Formula & Symmetry & System & Method & Volume [Å³/atom] \\
\hline
Ru2Si & Fm-3m & at 12 GPa & CHGNet 0.3.0 (machine-learned potential) & 14 \\